Calculations on MgHgTe2 (space group P-4m2) (+1% biaxial strain in the (001) plane, other dimensions held) with HSE yield a nearest-neighbor distance averaged over all atoms of 2.828 Å, a minimum distance from Te to its nearest neighbors of 2.818 Å and a maximum distance from Te to its first-shell neighbors of 2.861 Å.

With GGA-PBEsol, we obtain for LaAuS$_{2}$ (space group P2$_{1}$/m, monoclinic) (+3.6% axial strain along [100] at fixed cross-section) a nearest-neighbor distance averaged over all atoms of 2.597 Å, a minimum distance from La to its nearest neighbors of 2.878 Å and a maximum distance from La to its first-shell neighbors of 2.932 Å.